DFT results

VMo₂Cr₆ in C2/m, monoclinic by r2SCAN -> heat of formation 0.1 eV per atom
LiZr₃Se₆ in P3̄m1, trigonal by r2SCAN+rVV10 -> heat of formation -1.6 eV per atom
Sc₄Cu₂ZnAl in R3̄m, rhombohedral by r2SCAN -> heat of formation -0.3 eV per atom
Cs₂YbInI₆ in Fm3̄m, cubic by r2SCAN+rVV10 -> heat of formation -1.4 eV per atom
CaRh6Se8 in R-3 by r2SCAN -> heat of formation -0.6 eV per atom
Ba₂Mg₃ZnGe₄ in P4̄m2, tetragonal by r2SCAN -> heat of formation -0.5 eV per atom
Rb₂Ba₃US₆ in C2/m, monoclinic by r2SCAN+rVV10 -> heat of formation -2.0 eV per atom
Fe₄Pt₅ in I4/mmm, tetragonal by r2SCAN -> heat of formation -0.2 eV per atom
Sr₂GdRuO₆ in I4/m, tetragonal by r2SCAN -> heat of formation -2.7 eV per atom
La2AsBr2 in P-3m1 by r2SCAN+rVV10 -> heat of formation -2.1 eV per atom
Y5ScP6 in C2/m by r2SCAN -> heat of formation -1.8 eV per atom
SrMn₄Sb₁₂ in Im3̄, cubic by r2SCAN -> heat of formation -0.2 eV per atom
LiTl₂SbO₆ in R3, rhombohedral by r2SCAN -> heat of formation -1.3 eV per atom
Fe₃Rh₄Al in Pmmm, orthorhombic by r2SCAN -> heat of formation -0.5 eV per atom
SrGaH₄I in C2/m, monoclinic by r2SCAN -> heat of formation -0.6 eV per atom
Mg14NiSn in P-6m2 by r2SCAN -> heat of formation 0.0 eV per atom
Cs₂Pt(CN)₄Br₂ in C2/c, monoclinic by r2SCAN -> heat of formation -0.3 eV per atom
CaAg3Al5 in Cmcm by r2SCAN -> heat of formation -0.1 eV per atom
Zr₂Cu₂Sn in Cmmm, orthorhombic by r2SCAN -> heat of formation -0.4 eV per atom
CaErAgTe3 in P21/m by r2SCAN+rVV10 -> heat of formation -1.3 eV per atom
KIO₂Cl₂ in Cmcm, orthorhombic by r2SCAN+rVV10 -> heat of formation -0.9 eV per atom
ordered RbBr₀.₂₅Cl₀.₇₅ in Cmmm, orthorhombic by r2SCAN+rVV10 -> heat of formation -2.2 eV per atom
CsLiAuSb in R3m by r2SCAN+rVV10 -> heat of formation -0.6 eV per atom
SrAg3Cd2 in P6/mmm by r2SCAN -> heat of formation -0.2 eV per atom